DFT results

LiNbO3-type ZnGeO3 (space group R3c, no. 161) (+1% biaxial strain in the (0001) plane) was studied in PET-MAD-S 1.6 (machine-learned potential), where its strain energy equals 2.956 meV per atom and its half-trace of the in-plane stress tensor (compression negative) equals 4.907 GPa.
A two-dimensional crystal of TiSSe (on the lattice of MoSSe) was studied in LDA, where its calculated energy band gap equals 0.00 eV.